First-principles data

α-cristobalite SiO2(101) with 4.9 single silanols per nm², O atom (in C2H6GaO; bonded to H and Ga; accepting an H bond from O) of the adsorbed product of the step O-GaEt2* + H2O → O-GaEt(OH)* + C2H6 (earlier: GaEt3 binds at O-H and loses Et as C2H6), coverage 0.61 per nm² / HSE06 ΔSCF on r2SCAN+rVV10 geometries (remark: its lab check passed, but had no case like this; the product may have lower forms) / EB(O 1s) (adsorbate-free surface E_vac = 0, calibrated to one experimental line) 537.61 eV / ΔEB(O 1s) relative to the substrate line -0.34 eV
bare α-Al2O3(0001), surface O atom (bonded to Al, and to Mo of the adsorbate; 0.7 Å above the adsorbate-free surface's top heavy atom) beside intact adsorbed MoF6, coverage 0.73 per nm² / r2SCAN ΔSCF on r2SCAN+rVV10 geometries (remark: its lab check passed, but had no case like this; partly dissociated, with a bond stretched by over 18%; at best metastable, as a reacted form is lower; a bond of the surface opens; less sure, as electrons probably drifted into a level that the hole pulls down) / EB(O 1s) (adsorbate-free surface E_vac = 0, calibrated to one experimental line) 537.06 eV / ΔEB(O 1s) relative to the substrate line 1.72 eV / O 1s final-state shift vs. the substrate line -0.87 eV
hydroxylated monoclinic HfO2(-111), with 2.3 terminal OH and 2.3 bridging OH per nm², surface O atom (bonded to Hf, and to Ta of the adsorbate; 0.1 Å above the adsorbate-free surface's top heavy atom) beside reacted Ta(NMe2)5 (turned into C10H31N5Ta (with H from the slab, on Hf and O)), coverage 0.76 per nm² / HSE06 ΔSCF on r2SCAN+rVV10 geometries (remark: its lab check passed, but had no case like this; other products may be lower) / EB(O 1s) (adsorbate-free surface E_vac = 0, calibrated to one experimental line) 534.37 eV / ΔEB(O 1s) relative to the substrate line -0.83 eV